Computed values

| Crystal | Symmetry | System | Method | Remark | Result | observed |
|---|---|---|---|---|---|---|
| hexagonal Ru | P6_3/mmc | (0001) cleavage with Al replacing Ru atoms at the fracture plane, 5.26 Al atoms/nm² (1 per 3 primitive surface cells), charge-neutral supercell, cleaved between atomic layers 2.13 Å apart, Al on the relaxed cleavage surface | r²SCAN | - | vacuum work function (of the face with Al) 4.86 eV | - |
| cubic Rh | Fm-3m | triangular rhodium adatom island (15 atoms) on the (111)-oriented surface, non-reconstructed, single atomic layer continuing the substrate stacking, 6×6 surface unit cell, B-step terminated (triangular microfacets) | GGA-PBEsol | - | vacuum work function 4.79 eV | - |
| cubic Ni | Fm-3m | (5 -1 1) free surface, miscut from (100), without reconstruction | r²SCAN+rVV10 on rescaled PBEsol geometries | not checked against measurements | vacuum work function 4.79 eV | - |
| cubic Pt3Ti | Pm-3m | (100) slab, L1_2 ordered, 15.7 Å slab (1×1, relaxed), cut at an interlayer gap of 1.96 Å, exposing Pt and Ti on one side and Pt alone on the other | r²SCAN | - | vacuum work function (on the side cut with Pt and Ti outermost) 4.93 eV; vacuum work function (on the side cut with Pt outermost) 5.04 eV | - |
| orthorhombic Ag3Sn | Pmmn | (001) slab, D0a structure, axes b < c < a, 15.6 Å slab, relaxed in the 1×1 cell, cut between atomic planes 1.75 Å apart, with Ag and Sn outermost on both sides | r²SCAN | - | vacuum work function 4.31 eV | - |
| cubic Pt | Fm-3m | (553) slab, miscut from (111), without reconstruction | r²SCAN+rVV10 on rescaled PBEsol geometries | not checked against measurements | vacuum work function 5.60 eV | Pt (Fm-3m): work function 5.32 eV (Richardson plot, thermionic emission) |
| cubic Ir | Fm-3m | (111) cleavage with Re replacing Ir atoms at the fracture plane, 3.91 Re atoms/nm² (1 per 4 primitive surface cells), charge-neutral supercell, cleaved between atomic layers 2.22 Å apart, Re on the relaxed cleavage surface | r²SCAN | - | vacuum work function (of the face with Re) 5.49 eV | - |
| cubic Co | Fm-3m | (111) slab, without surface reconstruction | LDA on rescaled PBEsol geometries | not checked against measurements | vacuum work function 5.44 eV | Co (fcc, Fm-3m): work function 5 eV |
| cubic W | Im-3m | (301) slab, miscut from (100), without reconstruction | GGA-PBEsol | not checked against measurements | vacuum work function 4.17 eV | W (Im-3m): work function 4.3 eV (single crystal, cold field-emission tip) |
| cubic Cu | Fm-3m | (100) cleavage with Ni replacing Cu atoms at the fracture plane, 3.92 Ni atoms/nm² (1 per 4 primitive surface cells), charge-neutral supercell, cleaved between atomic layers 1.79 Å apart, Ni on the relaxed cleavage surface | r²SCAN | - | vacuum work function (of the face with Ni) 4.69 eV | - |
| MoSi2 | I4/mmm | cleavage through a sheet of Nb on Mo sites in the (001) plane, C11b structure, 2.44 Nb per nm² or 1 per 4 primitive cells of the plane, neutral cell, cut between atomic planes 1.33 Å apart, with Si outermost on both sides, with Nb on the relaxed surface after cleaving | r²SCAN | - | vacuum work function (of the face with Nb) 4.38 eV | - |
| cubic TiN | Fm-3m | (112) slab, unreconstructed Ti-ended (111) vicinal, 2nd-lowest-energy edge termination (PBEsol, midway μ), minimum coordination 3 on Ti, off-stoichiometry of +0.33 N per step period relative to bulk and terraces | r²SCAN+rVV10 on rescaled PBEsol geometries | not checked against measurements; run without spin, though a magnetic state lies lower | vacuum work function 4.04 eV | TiN (Fm-3m): work function 4.7 eV |
| cubic CoSi2 | Fm-3m | (111) cleavage with Cu replacing Co atoms at the fracture plane, fluorite lattice, Cu sheet at 2.05 per nm² = 1 per 4 2D primitive cells, neutral cell, interplanar spacing at the cut 1.53 Å, Si termination on both cleaved faces, with Cu sitting on the surface after cleaving and relaxation | r²SCAN | - | vacuum work function (of the face with Cu) 5.06 eV | - |
| Bi | R-3m | (10-11) surface, A7 structure, 18.7 Å slab, with a stepped cut in a cell of 9.06 × 9.80 Å at 62° | r²SCAN | may depend on the slab's thickness | vacuum work function (the lower of its 2 distinct values) 4.00 eV; vacuum work function (the higher of its 2 distinct values) 4.06 eV | - |